DFT results

C on P's site in zinc-blende BP (F-43m) (charge -1) was studied in PBEsol (remark: from a small supercell, whose images affect the defect strongly), where its distance between C and its 4 nearest B neighbours equals 1.71 Å and its k_stretch(C–B) for the 4 nearest B atoms equals 6.3 eV/Å².